ωB97M-V//ωB97X-D3(BJ) gives the gas-phase dissociation CuMe2⁺ (rearranged) → CuMe + CH3⁺ (remark: not checked against measurements; the double hybrid and the other functionals disagree) an E$_{diss}$ at 0 K of 4.61 eV.
ωB97M-V//ωB97X-D3(BJ) gives the gas-phase dissociation P(NMe2)2⁻ → P(NMe2) + NMe2⁻ (remark: not checked against measurements) an E$_{diss}$ at 0 K of 2.86 eV.
ωB97M-V//ωB97X-D3(BJ) gives the dissociation of gas-phase IrOBr$_{3}$⁺ into IrBr$_{3}$⁺ and O (remark: not checked against measurements; a ground state's spin is unsure) an E$_{diss}$ at 0 K of 3.41 eV.
ωB97M-V//ωB97X-D3(BJ) gives gas-phase fragmentation of the InF(OH)$_{2}$⁻ anion to InF(OH)⁻ and neutral OH (remark: not checked against measurements) an E$_{diss}$ at 0 K of 2.31 eV.
ωB97M-V//ωB97X-D3(BJ) gives F⁻ formation from gas-phase SeOF⁻ by neutral loss of SeO (remark: not checked against measurements) an E$_{diss}$ at 0 K of 1.84 eV.
ωB97M-V//ωB97X-D3(BJ) predicts that the gas-phase dissociation SnMe2Cl2⁻ → SnMeCl2⁻ + CH3 (remark: not checked against measurements) has an E$_{diss}$ at 0 K of 0.93 eV.
ωB97M-V//ωB97X-D3(BJ) predicts that the gas-phase dissociation TaF5(py)⁺ → TaF5 + pyridine⁺ (py: pyridine) (remark: not checked against measurements) has an E$_{diss}$ at 0 K of 0.32 eV.
ωB97M-V//ωB97X-D3(BJ) predicts that O⁻ formation from gas-phase AsO$_{2}$(OH)⁻ by neutral loss of AsO(OH) (remark: not checked against measurements) has an E$_{diss}$ at 0 K of 3.66 eV.
ωB97M-V//ωB97X-D3(BJ) gives the gas-phase dissociation C2F5Cl⁺ → CF3CFCl + F⁺ (parent molecule: chloropentafluoroethane) (remark: not checked against measurements) an E$_{diss}$ at 0 K of 10.55 eV.
ωB97M-V//ωB97X-D3(BJ) predicts that the gas-phase dissociation Si2H3⁺ → SiHSiH⁺ + H (parent molecule: disilenyl radical) (remark: not checked against measurements) has an E$_{diss}$ at 0 K of 2.73 eV.
ωB97M-V//ωB97X-D3(BJ) gives gas-phase fragmentation of the SiF$_{3}$Br⁻ anion to SiF$_{2}$Br⁻ and atomic fluorine (remark: not checked against measurements) an E$_{diss}$ at 0 K of 4.32 eV.
ωB97M-V//ωB97X-D3(BJ) predicts that the gas-phase dissociation WO2I⁺ → WOI⁺ + O (remark: not checked against measurements) has an E$_{diss}$ at 0 K of 5.98 eV.
ωB97M-V//ωB97X-D3(BJ) predicts that the dissociation of gas-phase SbF$_{2}$Br⁺ into SbF$_{2}$⁺ and Br (remark: not checked against measurements) has an E$_{diss}$ at 0 K of 1.01 eV.
ωB97M-V//ωB97X-D3(BJ) gives the gas-phase dissociation NiHBr⁺ (rearranged) → NiH⁺ + Br (remark: not checked against measurements) an E$_{diss}$ at 0 K of 3.17 eV.
ωB97M-V//ωB97X-D3(BJ) gives the dissociation of gas-phase SnBr$_{2}$I⁺ into SnBr$_{2}$⁺ and I (remark: not checked against measurements) an E$_{diss}$ at 0 K of 2.21 eV.
ωB97M-V//ωB97X-D3(BJ) predicts that the gas-phase dissociation AlH2(tBu)⁺ → AlH2⁺ + tBu (remark: not checked against measurements) has an E$_{diss}$ at 0 K of 1.88 eV.
ωB97M-V//ωB97X-D3(BJ) predicts that the gas-phase dissociation RuOI2⁺ → RuOI⁺ + I (remark: not checked against measurements; a ground state's spin is unsure; spin-contaminated) has an E$_{diss}$ at 0 K of 2.12 eV.
ωB97M-V//ωB97X-D3(BJ) predicts that the gas-phase dissociation GaMe3(NCMe)⁻ → GaMe2(NCMe)⁻ (as loosely held pieces) + CH3 (NCMe: acetonitrile) (remark: not checked against measurements) has an E$_{diss}$ at 0 K of 2.38 eV.
ωB97M-V//ωB97X-D3(BJ) gives the gas-phase dissociation Mo(SiMe3)F5⁺ (rearranged) → MoF5⁺ + SiMe3 (remark: not checked against measurements) an E$_{diss}$ at 0 K of 5.58 eV.
ωB97M-V//ωB97X-D3(BJ) predicts that the gas-phase dissociation Al(SiH3)Cl2⁺ → Al(SiH3)Cl⁺ + Cl (remark: not checked against measurements) has an E$_{diss}$ at 0 K of 2.18 eV.
ωB97M-V//ωB97X-D3(BJ) gives the gas-phase dissociation CH2NH2⁻ → NH2 + CH2⁻ (parent molecule: aminomethyl radical) (remark: not checked against measurements; the ion is at best metastable) an E$_{diss}$ at 0 K of 3.20 eV.
ωB97M-V//ωB97X-D3(BJ) gives the gas-phase dissociation IrBr(CO)⁺ → Ir(CO)⁺ + Br (remark: not checked against measurements) an E$_{diss}$ at 0 K of 2.26 eV.
ωB97M-V//ωB97X-D3(BJ) predicts that the gas-phase dissociation SiFCl2Br⁻ → SiFClBr⁻ + Cl (remark: not checked against measurements) has an E$_{diss}$ at 0 K of 2.59 eV.
ωB97M-V//ωB97X-D3(BJ) predicts that the reaction SH⁺(g) → S⁺(g) + H(g) (remark: not checked against measurements) has an E$_{diss}$ at 0 K of 3.67 eV.